crystal; system; method; remark; change in transition-state energy from the clean surface, with both energies relative to the gas [eV]
the reaction SiH3CH3* → CH3* + SiH3* on Si-terminated C54-TiSi2(111) precovered with 3.7 N(CH3)2 per nm²; 1.36 nm² cell; rev-vdW-DF2; "this method missed its lab check on clean surfaces' barriers; the layer rearranges into a higher form than its reference, and a lower one may exist; it binds differently on the clean surface"; 1.23
reaction Si2H6* → 2 SiH3* on Co/Si-terminated CoSi(100) precovered with 0.6 iPr-dad per nm²; 1.56 nm² cell, iPr-dad: 1,4-diisopropyl-1,4-diazabutadiene; optB88-vdW//rev-vdW-DF2; "the same calculation in rev-vdW-DF2 missed its lab check on clean surfaces' barriers; the clean surface's value is doubtful; the clean surface's cell may differ in width"; -0.08
cleavage of Al(CH3)2Cl* into Al(CH3)2* + Cl* on a RuAl(100) slab terminated by Al and pre-covered by 6.5 CH3 per nm²; lateral cell area: 1.07 nm²; rev-vdW-DF2; "this method missed its lab check on clean surfaces' barriers; the saddle has no imaginary mode on a rigid slab; the layer rearranges into a higher form than its reference, and a lower one may exist; it binds differently on the clean surface"; 1.81
the reaction SiHCl3* → SiCl3* + H* on Si-terminated NbSi2(10-12) precovered with 5.2 I per nm²; 1.53 nm² cell; optB88-vdW//rev-vdW-DF2; "the same calculation in rev-vdW-DF2 missed its lab check on clean surfaces' barriers; the clean surface's value is doubtful; it binds differently on the clean surface"; 0.60